Simulation summary

NaAg3I4 (P-43m, #215) by HSE06 => calculated bandgap energy 2.97 eV